Task: estimate the LAK result for GaFeN8 (No. 2).
Answer: D(E) averaged from about 0.4 eV below to about 0.4 eV above EF 0.211 states/eV per atom

Task: estimate the r2SCAN result for BaLuPd2P2 (No. 12).
Answer: D(E) averaged from about 0.4 eV below to about 0.4 eV above EF 0.295 states/eV per atom and Γ-point frequency of the computational cell's topmost phonon branch 319.9 cm⁻¹

Task: estimate the r2SCAN result for Sc4Ag4Al3Ga (No. 44).
Answer: D(E) averaged from about 0.4 eV below to about 0.4 eV above EF 0.623 states/eV per atom and Γ-point frequency of the computational cell's topmost phonon branch 307.8 cm⁻¹

Q: What does BEEF-vdW give for Ta3Pd2 (No. 139)?
A: The D(E) averaged from about 0.4 eV below to about 0.4 eV above EF is 0.753 states/eV per atom.

Task: estimate the HSE06+D3(BJ) result for WZrMo2S8 (No. 187).
Answer: D(E) averaged from about 0.4 eV below to about 0.4 eV above EF 0.106 states/eV per atom

Q: What does N12 give for La6SbAs2Te3 (No. 12)?
A: The D(E) averaged from about 0.4 eV below to about 0.4 eV above EF is 0.662 states/eV per atom and the ΔE_mix vs. P4/mmm La2AsTe and P4/mmm La2SbTe is -1.829 meV atom⁻¹.

Q: What does LDA give for VRh (P4/mmm)?
A: The D(E) averaged from about 0.4 eV below to about 0.4 eV above EF is 1.127 states/eV per atom.

Q: What does HSE06 give for Ti4Co7Ni (No. 10) (at 10 GPa)?
A: The D(E) averaged from about 0.4 eV below to about 0.4 eV above EF is 0.854 states/eV per atom.

Q: What does MS0 give for RuPdO4 (No. 65)?
A: The D(E) averaged from about 0.4 eV below to about 0.4 eV above EF is 0.526 states/eV per atom.

Q: What does HSE06 give for Ge2Sn4SiC (Amm2)?
A: The D(E) averaged from about 0.4 eV below to about 0.4 eV above EF is 0.130 states/eV per atom, the polycrystalline shear modulus in the Voigt-Reuss-Hill approximation is 37.70 GPa, the Young's modulus (Voigt–Reuss–Hill average) is 94.50 GPa, the Γ-point frequency of the computational cell's topmost phonon branch is 515.3 cm⁻¹, the Voigt-Reuss-Hill Poisson ratio ν_VRH is 0.253 and the longitudinal wave speed cL in a polycrystal is 4.556 km/s.

Task: estimate the HSE06 result for Zr2GaO (No. 8).
Answer: D(E) averaged from about 0.4 eV below to about 0.4 eV above EF 0.537 states/eV per atom

Q: What does PBEsol give for Ba4SbP (Cmcm) (remark: doubtful)?
A: The D(E) averaged from about 0.4 eV below to about 0.4 eV above EF is 0.630 states/eV per atom.

Q: What does HSE06 give for Ca2SnBi (No. 123)?
A: The D(E) averaged from about 0.4 eV below to about 0.4 eV above EF is 0.361 states/eV per atom.

Task: estimate the r²SCAN+SOC result for Mg2HfZr3In6 (No. 107) (at 4.5 GPa).
Answer: D(E) averaged from about 0.4 eV below to about 0.4 eV above EF 0.469 states/eV per atom

Task: estimate the optB88-vdW result for W4Si3Ge5 (No. 44) (at 15 GPa).
Answer: D(E) averaged from about 0.4 eV below to about 0.4 eV above EF 0.204 states/eV per atom

Task: estimate the PBEsol result for Sr3V2O6 (No. 139).
Answer: D(E) averaged from about 0.4 eV below to about 0.4 eV above EF 0.431 states/eV per atom, spin polarization near the Fermi level 43.24 % and largest on-site spin moment 0.960 Bohr magnetons

Task: estimate the HSE06 result for Ti6NbMoGe4 (C2/m).
Answer: D(E) averaged from about 0.4 eV below to about 0.4 eV above EF 0.576 states/eV per atom

Task: estimate the SOGGA result for MgHfPd2 (No. 65).
Answer: D(E) averaged from about 0.4 eV below to about 0.4 eV above EF 0.591 states/eV per atom

Task: estimate the SOGGA result for MgMoRh2 (No. 65).
Answer: D(E) averaged from about 0.4 eV below to about 0.4 eV above EF 0.651 states/eV per atom

Q: What does rev-vdW-DF2 give for In4Al2NSb5 (Pm)?
A: The D(E) averaged from about 0.4 eV below to about 0.4 eV above EF is 0.196 states/eV per atom.

Task: estimate the HSE06 result for CoNi3Ga4Ge4 (No. 121).
Answer: D(E) averaged from about 0.4 eV below to about 0.4 eV above EF 0.307 states/eV per atom

Q: What does r2SCAN give for Cd3Mn3S2Se4 (No. 164) (remark: not the ground state)?
A: The D(E) averaged from about 0.4 eV below to about 0.4 eV above EF is 0.112 states/eV per atom, the spin polarization near the Fermi level is 76.36 %, the polycrystalline shear modulus in the Voigt-Reuss-Hill approximation is 36.33 GPa, the Young's modulus (Voigt–Reuss–Hill average) is 94.04 GPa, the elastic modulus C11 is 123.7 GPa and the elastic modulus C12 is 51.46 GPa.

Q: What does r2SCAN give for AlAu (No. 187) (3/3 SL)?
A: The D(E) averaged from about 0.4 eV below to about 0.4 eV above EF is 0.310 states/eV per atom, the Drude ħω_p (rms average over x, y and z) is 7.329 eV, the ħω_p,ab is 7.613 eV, the ħω_p,c is 6.724 eV, the orientation-averaged ρλ product is 10.11 10⁻¹⁶ Ω m² and the ρ0λ within the basal plane is 9.143 10⁻¹⁶ Ω m².

Task: estimate the LDA result for Cu2Si2S3O3 (No. 25).
Answer: D(E) averaged from about 0.4 eV below to about 0.4 eV above EF 0.412 states/eV per atom and largest on-site spin moment 0.000 Bohr magnetons

Task: estimate the r²SCAN+rVV10 result for Ru4Cu3NiP4 (P-43m) (on the lattice of Ru4NiPd3P4) (remark: doubtful).
Answer: D(E) averaged from about 0.4 eV below to about 0.4 eV above EF 0.432 states/eV per atom

Q: What does rMS-RPBEl give for MnNi (No. 123) (in the unit cell of MnCu)?
A: The D(E) averaged from about 0.4 eV below to about 0.4 eV above EF is 0.833 states/eV per atom and the largest on-site spin moment is 3.722 Bohr magnetons.

Task: estimate the optB86b-vdW result for K2PbBiSb (No. 46).
Answer: D(E) averaged from about 0.4 eV below to about 0.4 eV above EF 0.537 states/eV per atom

Task: estimate the optB86b-vdW result for Fe2Zn2OTe3 (No. 21).
Answer: D(E) averaged from about 0.4 eV below to about 0.4 eV above EF 0.727 states/eV per atom and largest on-site spin moment 2.457 Bohr magnetons

Task: estimate the rVV10 result for Ti4Ta4Se3S (I4mm).
Answer: D(E) averaged from about 0.4 eV below to about 0.4 eV above EF 0.627 states/eV per atom

Task: estimate the PBEsol result for W4AlC (No. 97).
Answer: D(E) averaged from about 0.4 eV below to about 0.4 eV above EF 0.596 states/eV per atom and Γ-point frequency of the computational cell's topmost phonon branch 529.5 cm⁻¹

Task: estimate the r²SCAN+SOC result for Ir6Cd3Al2Ga (No. 65).
Answer: D(E) averaged from about 0.4 eV below to about 0.4 eV above EF 0.429 states/eV per atom and ΔE_mix vs. P4/mmm Ir2CdAl and P4/mmm Ir2CdGa 1.045 meV atom⁻¹

Task: estimate the r2SCAN result for Ni4In5Sn3 (P-43m).
Answer: D(E) averaged from about 0.4 eV below to about 0.4 eV above EF 0.347 states/eV per atom and Γ-point frequency of the computational cell's topmost phonon branch 196.7 cm⁻¹